When the transfer of one chlorine atom from SiH3Cl* to the surface, leaving SiH3*, on NiSi(111) (Ni/Si-terminated, 1.7 preadsorbed CH2CHCH2/nm²) (surface cell area 1.16 nm²) is calculated with rev-vdW-DF2, the TS Si···Cl distance (bond cleavage) is 2.38 Å, the absolute value of the transition-state imaginary frequency, frozen slab is 61 cm^-1, the net charge on the adsorbate at the saddle point (Bader partitioning) is -0.30 e and the ZPE correction to the forward barrier is -0.02 eV.